α-Al2O3 (R-3c), Mg on Al's site, charge +1, spin 1, about C1 symmetry, nucleus: O with 3 Al at 1.84 to 1.92 Å and 1 Mg at 1.96 Å, 4.25 Å from the atom with the most spin by r2SCAN on HSE06 geometries (remark: the sign means little, as η is near 1) → quadrupole coupling eQVzz/h of ¹⁷O 1.69 MHz
α-quartz silica, P_Si–As_Si center, charge +1, spin 1/2, about C1 symmetry, nucleus: O with 1 Si at 1.65 Å and 1 As at 1.72 Å, 1.72 Å from the atom with the most spin by r2SCAN on HSE06 geometries (remark: this charge is never the stable one) → quadrupole coupling eQVzz/h of ¹⁷O -8.03 MHz, net spin on the atom (in its Voronoi cell) 0.047 electrons
m-hafnium oxide, H_i–V_O center, charge -2, spin 1/2, on the O site with 4 Hf at a mean 2.20 Å, about C1 symmetry, nucleus: O with 4 Hf at 2.06 to 2.31 Å and 1 H at 2.21 Å, 4.02 Å from the atom with the most spin by r2SCAN on HSE06 geometries → quadrupole coupling eQVzz/h of ¹⁷O -0.80 MHz, net spin on the atom (in its Voronoi cell) 0.040 electrons
wurtzite zinc oxide (P6_3mc), V_Zn–Li_Zn center, charge -2, spin 1/2, about C1 symmetry, nucleus: O with 3 Zn at 1.93 to 1.94 Å and 1 Li at 1.96 Å, 2.95 Å from the atom with the most spin by r2SCAN on HSE06 geometries → quadrupole coupling eQVzz/h of ¹⁷O 2.59 MHz, net spin on the atom (in its Voronoi cell) 0.041 electrons
anatase titanium dioxide, point defect N_O, charge +2, spin 1/2, about Cs symmetry, nucleus: O with 1 N at 1.37 Å and 2 Ti at 1.96 to 2.09 Å, 1.37 Å from the atom with the most spin by r2SCAN on HSE06 geometries (remark: this charge is never the stable one) → quadrupole coupling eQVzz/h of ¹⁷O -10.1 MHz, net spin on the atom (in its Voronoi cell) 0.259 electrons
InGaZnO4 (P2/m), P on O's site, Ga and Zn ordered in rows, charge +2, spin 1/2, on the O site with 2 Ga and 2 Zn at a mean 2.03 Å, about C1 symmetry, nucleus: O with 2 Ga at 1.94 to 1.96 Å and 2 Zn at 1.99 to 2.07 Å, 3.26 Å from the atom with the most spin by r2SCAN on HSE06 geometries (remark: this charge is never the stable one) → quadrupole coupling eQVzz/h of ¹⁷O 3.09 MHz, net spin on the atom (in its Voronoi cell) 0.051 electrons
monoclinic gallium oxide, point defect As_O, charge +2, spin 1/2, on the O site with 3 Ga at a mean 1.91 Å, about C1 symmetry, nucleus: O with 3 Ga at 1.86 to 1.96 Å, 2.66 Å from the atom with the most spin by r2SCAN on HSE06 geometries (remark: this charge is never the stable one) → quadrupole coupling eQVzz/h of ¹⁷O 4.28 MHz, net spin on the atom (in its Voronoi cell) 0.082 electrons